Simulation summary

Calculations on MnInCr2O6 (P1) with r²SCAN+U yield a calculated VBM–CBM gap of 1.10 eV. Calculations on BeCoI$_{4}$ (I-4) with DFT-HSE06 yield a calculated VBM–CBM gap of 3.03 eV. Calculations on C$_{16}$H$_{20}$Br$_{4}$CdN$_{6}$O$_{8}$ (P-1) with DFT-HSE06 yield a calculated VBM–CBM gap of 4.83 eV. With r²SCAN+U, we obtain for FeGe$_{2}$O$_{4}$ (P4$_{1}$22) a calculated VBM–CBM gap of 1.84 eV. Calculations on BaSrSi4 (C2221) with DFT-HSE06 yield a calculated VBM–CBM gap of 0.11 eV. Calculations on NaAmSe$_{2}$ (R-3m) with DFT-HSE06 yield a calculated VBM–CBM gap of 0.94 eV. Calculations on MgPd14Ga (P4/mmm) with DFT-r2SCAN yield a calculated VBM–CBM gap of 0.00 eV. Calculations on C$_{10}$H$_{8}$N$_{2}$O$_{8}$ (P2$_{1}$/c) with DFT-HSE06 yield a calculated VBM–CBM gap of 2.99 eV. Calculations on BaP$_{10}$ (Cmc2$_{1}$) with DFT-HSE06 yield a calculated VBM–CBM gap of 1.94 eV. With DFT-HSE06, we obtain for In$_{2}$VBr$_{5}$ (Fmm2) a calculated VBM–CBM gap of 2.14 eV. With DFT-HSE06, we obtain for Li2Ti2CoRhSi2 (P-4m2) a calculated VBM–CBM gap of 1.62 eV. With DFT-r2SCAN, we obtain for LaCu$_{4}$Al$_{2}$ (I4/mmm) a calculated VBM–CBM gap of 0.00 eV.